When Ac<sub>2</sub>CeO<sub>6</sub>Y (space group P2<sub>1</sub>/c, #14) is calculated with r2SCAN+U, the mean Bader charge (Ce) is 2.06 e, the mean Bader charge (Y) is 2.20 e, the mean Bader charge (Ac) is 2.23 e and the mean Bader charge (O) is -1.45 e.
When InMnBa2Se5 (space group No. 36) is calculated with r2SCAN+rVV10, the mean Bader charge (Ba) is 1.45 e, the mean Bader charge (Mn) is 1.11 e, the mean Bader charge (In) is 1.22 e and the mean Bader charge (Se) is -1.05 e.
We ran r²SCAN on Cu<sub>3</sub>NiS<sub>4</sub> (space group I-42m, #121) and found that its mean Bader charge (Cu) is 0.64 e, its mean Bader charge (Ni) is 0.73 e and its mean Bader charge (S) is -0.66 e.
When Fe<sub>2</sub>Mn<sub>4</sub>P<sub>3</sub> (space group Amm2, #38) is calculated with r²SCAN, the mean Bader charge (Mn) is 0.61 e, the mean Bader charge (Fe) is 0.54 e and the mean Bader charge (P) is -1.17 e.